Calculations on Co substituting for Ni (9-fold site) in a sheet of TaNi2Te3 (1 in 12) with PBEsol yield a substitution energy E_sub of 0.38 eV.

Calculations on Ge substituting for S in zinc-blende CdS (F-43m) (1 in 16) with SevenNet-l3i5 (machine-learned potential) yield a substitution energy E_sub of 2.72 eV.

Calculations on germanium replacing arsenic (site 1 of 4) in GaIn₅As₄Sb₂ (P3m1) (1 in 12) with HSE06 (remark: doubtful: it includes the strain energy of another functional's geometry) yield a substitution energy E_sub of 1.35 eV.

With PET-MAD-S 1.6 (machine-learned potential), we obtain for calcium replacing lanthanum in lanthanum copper aluminum silicide (La₂CuAl₆Si₄) (R-3m) (1 in 8) a substitution energy E_sub of 0.60 eV.

With PBEsol, we obtain for chlorine replacing sulfur (site 3 of 3) in ZnHg₅S₃Se₃ (P3m1) (1 in 9) (remark: doubtful) a substitution energy E_sub of -0.12 eV.

Calculations on scandium replacing zirconium (7-fold site) in Zr-In-Pb compound Zr₅InPb₃ (P6₃/mcm) (1 in 20) with r2SCAN+SOC (remark: doubtful: it includes the strain energy of another functional's geometry) yield a substitution energy E_sub of -0.20 eV.

Calculations on selenium replacing oxygen (site 2 of 3) in BaSiO₃ (P2₁2₁2₁) (1 in 24) with HSE06 yield a substitution energy E_sub of 3.41 eV.

With r2SCAN, we obtain for phosphorus replacing nitrogen (site 4 of 6) in scandium gallium aluminum nitride (ScGa₂Al₃N₆) (P3m1) (1 in 18) a substitution energy E_sub of 2.91 eV.

Calculations on sulfur replacing nitrogen (site 1 of 6) in ordered In₀.₆₂₅Al₀.₃₇₅N (Pm) (1 in 16) with LDA (remark: doubtful: it includes the strain energy of another functional's geometry) yield a substitution energy E_sub of 1.50 eV.

Calculations on indium replacing aluminum in W-Fe-Al compound WFe₂Al (P4/mmm) (1 in 8) with PBEsol yield a substitution energy E_sub of 1.89 eV.

With r2SCAN+rVV10, we obtain for zinc replacing arsenic in lanthanum platinum arsenide (LaPtAs) (P6₃/mmc) (1 in 12) a substitution energy E_sub of 1.93 eV.

With HSE06, we obtain for germanium replacing gallium in Al₄GaAs₂Sb₃ (I-4m2) (1 in 5) a substitution energy E_sub of 1.69 eV.

With PBEsol, we obtain for phosphorus replacing sulfur (next to 3 Cu and 1 Ge) in Cu₂GeS₃ (Imm2) (1 in 15) a substitution energy E_sub of 0.97 eV.

With r2SCAN, we obtain for tin replacing germanium (4-fold site) in strontium magnesium gold germanide (Sr₂MgAu₄Ge₃) (C222) (1 in 9) a substitution energy E_sub of -0.35 eV.

Calculations on fluorine replacing nitrogen in barium ruthenium zinc nitride (Ba₂RuZnN) (P4/mmm) (1 in 6) with HSE06 yield a substitution energy E_sub of -2.54 eV.

With r2SCAN+SOC, we obtain for Hg substituting for Zn (next to 2 Zn) in Sr3Zn3Ga (P-1) (1 in 12) (remark: doubtful: it includes the strain energy of another functional's geometry) a substitution energy E_sub of -0.85 eV.

Calculations on lead replacing tin (site 7 of 8) in ordered Sn₀.₅Ge₀.₁₈₇₅Si₀.₃₁₂₅ (Pm) (1 in 16) with HSE06 (remark: doubtful: it includes the strain energy of another functional's geometry) yield a substitution energy E_sub of 0.52 eV.

With BLYP, we obtain for Cu substituting for Au in PdAuO2 (P63/mmc) (1 in 8) (remark: doubtful: it includes the strain energy of another functional's geometry) a substitution energy E_sub of -0.51 eV.

With PET-OMat-S (machine-learned potential), we obtain for chlorine replacing tellurium in yttrium rhodium telluride (Y₆RhTe₂) (P31m) (1 in 6) a substitution energy E_sub of 0.75 eV.

Calculations on lead on a lattice site (site 1 of 4) in Al (P31m) (1 in 54) with PBEsol yield a substitution energy E_sub of 1.42 eV.

With optB86b-vdW, we obtain for ruthenium replacing silicon in thortveitite (Sc₂Si₂O₇) (C2/m) (1 in 8) (remark: doubtful: it includes the strain energy of another functional's geometry) a substitution energy E_sub of 7.33 eV.

Calculations on palladium replacing gold (11-fold site) in Zr-Au-Al compound ZrAu₃Al₂ (P6₃/mmc) (1 in 18) with r2SCAN yield a substitution energy E_sub of -0.75 eV.

With vdW-DF-cx, we obtain for iron replacing rhodium in V-Rh-Pt compound V₆RhPt (Pm-3) (1 in 4) (remark: doubtful: it includes the strain energy of another functional's geometry) a substitution energy E_sub of 0.38 eV.

With r2SCAN, we obtain for Ge substituting for Pd in MoSi2-type Ti2Pd (I4/mmm) (1 in 9) a substitution energy E_sub of 0.27 eV.

Calculations on P substituting for N in WN2 (Fd-3m) (1 in 16) with r2SCAN+D3(BJ) yield a substitution energy E_sub of 2.28 eV.

With HSE06+D3(BJ), we obtain for bromine replacing selenium (site 7 of 7) in ZrPt₃TeSe₇ (P3m1) (1 in 21) a substitution energy E_sub of 0.96 eV.

With SevenNet-l3i5 (machine-learned potential), we obtain for gallium replacing cobalt (site 1 of 3) in iron cobalt boride (FeCo₃B₄) (Pm) (1 in 12) a substitution energy E_sub of 1.58 eV.

Calculations on zirconium replacing hafnium (site 3 of 3) in hafnium titanium nitride (Hf₅TiN₆) (P-6m2) (1 in 20) with HSE06 yield a substitution energy E_sub of -0.11 eV.

With HSE06, we obtain for palladium replacing copper in Au-Cu-In-Sn compound Au₂CuIn₂Sn (P-4m2) (1 in 4) a substitution energy E_sub of -0.64 eV.

Calculations on Pb substituting for Si in Sc3SiC (Pm-3m) (1 in 8) with WC (remark: doubtful: it includes the strain energy of another functional's geometry) yield a substitution energy E_sub of -0.08 eV.

Calculations on gold replacing iridium (site 1 of 4) in Ti-Ir-Co compound Ti₂Ir₉Co (P4/mmm) (1 in 36) with MACE-MPA-0 (machine-learned potential) (remark: not the ground state) yield a substitution energy E_sub of 0.93 eV.

Calculations on nickel replacing indium in WZ InP (1 in 18) with vdW-DF2 (remark: doubtful: it includes the strain energy of another functional's geometry) yield a substitution energy E_sub of 1.15 eV.